WFeB4 (space group P-6m2)
functional: DFT (r2SCAN)
slope of ln(magnetic moment) vs. ln(volume): 4.71
incompressibility K: 241 GPa

Fe7Co (space group R-3m)
functional: DFT (r2SCAN)
slope of ln(magnetic moment) vs. ln(volume): 0.52
incompressibility K: 186 GPa

Ti8Nb2Rh (space group C2/m)
functional: DFT (r2SCAN)
slope of ln(magnetic moment) vs. ln(volume): 7.50
incompressibility K: 129 GPa

TaCoGa (space group P-62m)
functional: DFT (r2SCAN)
slope of ln(magnetic moment) vs. ln(volume): 1.06
incompressibility K: 206 GPa

TaMn4Pt (space group F-43m)
functional: DFT (r2SCAN)
slope of ln(magnetic moment) vs. ln(volume): 1.94
incompressibility K: 118 GPa

NbV6W (space group Amm2)
functional: DFT (r2SCAN)
slope of ln(magnetic moment) vs. ln(volume): 7.74
incompressibility K: 176 GPa

In2ZrF11 (space group Ibam)
functional: DFT (r2SCAN)
slope of ln(magnetic moment) vs. ln(volume): 0.04
incompressibility K: 92.8 GPa

Y2CoC (space group Immm)
functional: r2SCAN+rVV10
slope of ln(magnetic moment) vs. ln(volume): 0.86
incompressibility K: 66.3 GPa

Sr3NiIr2O9 (space group P-3m1)
functional: r2SCAN+U
slope of ln(magnetic moment) vs. ln(volume): 0.02
incompressibility K: 167 GPa

Ba8In (space group I4/mmm)
functional: DFT (r2SCAN)
slope of ln(magnetic moment) vs. ln(volume): 0.64
incompressibility K: 9.0 GPa

Ni3Ir (space group Cmmm)
functional: DFT (r2SCAN)
slope of ln(magnetic moment) vs. ln(volume): 1.24
incompressibility K: 245 GPa

Bi3IrO7 (space group P-1)
functional: DFT (r2SCAN)
slope of ln(magnetic moment) vs. ln(volume): 1.93
incompressibility K: 80.7 GPa

TiFeZn (space group I4mm)
functional: DFT (r2SCAN)
slope of ln(magnetic moment) vs. ln(volume): 1.61
incompressibility K: 116 GPa

VTe2 (space group C2/m)
functional: r2SCAN+rVV10
slope of ln(magnetic moment) vs. ln(volume): 0.42
incompressibility K: 31.2 GPa

Ba2CaMnO6 (space group C2/c)
functional: r2SCAN+U
slope of ln(magnetic moment) vs. ln(volume): 0.12
incompressibility K: 113 GPa

Gd3CoNi (space group C2/m)
functional: DFT (r2SCAN)
slope of ln(magnetic moment) vs. ln(volume): 0.32
incompressibility K: 48.8 GPa